[PET-OMAD-S+D3(BJ) (machine-learned potential)] LiYBr4 [P2/m], -1% uniaxial strain along [010]: V/N = 26.7 A^3/atom
[DFT (PBEsol)] Pb5Sn2Te7 [Immm] (remark: doubtful): harmonic average of the effective mass of holes over crystal directions = 0.069 mₑ
[AM05] As3Ga2K2 [P2_1/c]: harmonic average of the effective mass of holes over crystal directions = 0.379 mₑ
[SOGGA] Al2GeO6Zn [P-3m1] (remark: doubtful: it includes the strain energy of another functional's geometry): enthalpy of formation = -2.14 eV atom⁻¹
[SOGGA11] Cd3MgPd18Ta2 [I4mm] (remark: doubtful: it includes the strain energy of another functional's geometry): enthalpy of formation = -0.40 eV atom⁻¹
[DFT (PBEsol)] CuSe4Zn3 [P-43m]: isotropic aggregate VP = 4.149 km s⁻¹, polycrystalline shear wave velocity = 1.941 km s⁻¹, Debye temperature (elastic) = 233.1 K
[rev-vdW-DF2] As2BaCl8 [C2/m]: V/N = 27.6 A^3/atom
[HISS] C2Cl4N3P [Cmcm]: calculated lowest direct band-gap energy E_dir = 5.380 eV
[LAK] CuSr [I4/mmm]: density of states within about 0.2 eV of the Fermi energy = 0.447 states/eV per atom
[DD-r²SCANH] CsRhSe2 [R-3m]: calculated electronic band gap = 1.55 eV
[DFT-LDA] MgS [Cmcm]: electron effective mass = 0.47 mₑ
[DFT (r2SCAN)] GaNb6Sn [Pm-3]: density of states within about 0.2 eV of the Fermi energy = 1.457 states/eV per atom
[DFT (r2SCAN)] Al2Fe3Si [P-3m1]: density of states within about 0.2 eV of the Fermi energy = 0.764 states/eV per atom, electron spin polarization in an energy window around EF = -65.64 %, maximum site-projected spin moment = 0.683 Bohr magnetons
[MACE-MPA-0 (machine-learned potential)] Cd2HgSe4Zn [Pm]: lowest q = 0 optical phonon frequency ν_opt (minus sign if imaginary) = 23.30 1/cm
[SevenNet-l3i5 (machine-learned potential)] GaInNb2Pd4 [Pmmm]: lowest q = 0 optical phonon frequency ν_opt (minus sign if imaginary) = -79.55 1/cm
[PBE0] CdHg2Te4Zn [R3m]: calculated electronic band gap = 1.29 eV
[DFT (r2SCAN)] Ge7Pb3Sn6 [Pm]: ρ_calc = 6.216 g/cm^3, mean nearest-neighbour distance = 2.645 Å, lattice constant a = 7.650 Å, b = 4.403 Å, c-axis length = 14.61 Å, β (conventional cell) = 90.25 deg
[DFT (PBEsol)] Fe2Pt5Zn [I4/mmm], (110)-layered antiferromagnetic order: V/N = 14.0 A^3/atom
[rVV10] C3Ta4 [R-3m], lattice parameters set to Hf4C3 values: density of states within about 0.2 eV of the Fermi energy = 0.291 states/eV per atom
[sX-LDA] C12H8O4S4 [C222_1]: calculated lowest direct band-gap energy E_dir = 2.086 eV
[DFT-LDA] Ca2Zn4AlGa3 [C222]: enthalpy of formation = -0.36 eV atom⁻¹
[DFT (PBEsol)] BiCsNa2 [Fm-3m], lattice parameters set to CsNa2Sb values (remark: doubtful: the gap is so narrow that the bands may be inverted): harmonic average of the effective mass of holes over crystal directions = 0.077 mₑ
[DFT (r2SCAN)] AgAu8In3 [R3m]: V/N = 20.2 A^3/atom
[DFT (PBEsol)] Ag4Se2Te [P1]: lattice constant a = 5.942 Å, b = 6.651 Å, c-axis length = 8.784 Å, ρ_calc = 7.663 g/cm^3, mean nearest-neighbour distance = 2.586 Å, shortest Te–X distance (X in the first shell) = 2.668 Å